When LaYCrN₄ (P2₁/m) is calculated with DFT-r2SCAN, the average Bader charge of La is 2.01 e, the average Bader charge of Y is 2.05 e, the average Bader charge of Cr is 1.73 e and the average Bader charge of N is -1.45 e.

We ran DFT-r2SCAN on Mg₁₇IrAl₁₁ (Cm) and found that its average Bader charge of Mg is 1.41 e, its average Bader charge of Ir is -5.27 e and its average Bader charge of Al is -1.70 e.

We ran DFT-r2SCAN on YTh₃P₄ (Pm-3m) and found that its average Bader charge of Y is 1.81 e, its average Bader charge of Th is 1.92 e and its average Bader charge of P is -1.90 e.

When YZn₄Ga₃ (P4/mmm) is calculated with DFT-r2SCAN, the average Bader charge of Y is 1.67 e, the average Bader charge of Zn is -0.02 e and the average Bader charge of Ga is -0.54 e.

When LiCaGaP₂ (C2/m) is calculated with DFT-r2SCAN, the average Bader charge of Li is 0.86 e, the average Bader charge of Ca is 1.46 e, the average Bader charge of Ga is 0.80 e and the average Bader charge of P is -1.56 e.

We ran r2SCAN+U on CoFeAlO₄ (P4₁22) and found that its average Bader charge of Co is 1.37 e, its average Bader charge of Fe is 1.91 e, its average Bader charge of Al is 2.58 e and its average Bader charge of O is -1.47 e.

We ran DFT-r2SCAN on DyCo₄B (P6/mmm) and found that its average Bader charge of Dy is 1.55 e, its average Bader charge of Co is -0.26 e and its average Bader charge of B is -0.51 e.

When YRh₂Zn₄ (P4₂/mnm) is calculated with DFT-r2SCAN, the average Bader charge of Y is 1.78 e, the average Bader charge of Rh is -1.15 e and the average Bader charge of Zn is 0.13 e.